Computed values

r2SCAN+rVV10//rev-vdW-DF2 gives the reaction cyclo[C(CC)CHCHC(CH2)CHCH]* + O* → cyclo[C(CC)CHCHC(CH)CHCH]* + OH* on Ru(0001) (remark: the same calculation in rev-vdW-DF2 missed its lab check) an activation barrier from reactants adsorbed at infinite separation of 1.76 eV.
r2SCAN+rVV10//rev-vdW-DF2 gives the CH$_2$CHCCH$_2$ + O → CH$_2$CHCCH + OH reaction with all species adsorbed on Mo(110) (remark: the same calculation in rev-vdW-DF2 missed its lab check; a lower path, on which other bonds change too, may exist) an activation barrier from reactants adsorbed at infinite separation of 1.60 eV.